Computed values

With PBEsol, we obtain for orthorhombic gallium aluminum antimonide (Ga7AlSb8) (#25) (-2.4% biaxial strain in the (001) plane, other dimensions held) (remark: doubtful) a mean electron mass of 0.03 electron masses.
Calculations on Zr4Nb2C3N3 (P-3m1) (+2.4% uniaxial strain along [11-20]) with PET-OMat-S (machine-learned potential) yield an energy relative to the unstrained cell of 7.620 meV/atom and a uniaxial stress, positive in tension of 8.309 GPa.
With optB88-vdW, we obtain for monoclinic Ge4SSeTe2 (#6) (-0.8% biaxial strain in the (001) plane) a volume of 26.9 Å³ per atom.
With PBE+U, we obtain for MgGd4Ru (F-43m) a largest spin moment on one atom of 7.090 μB.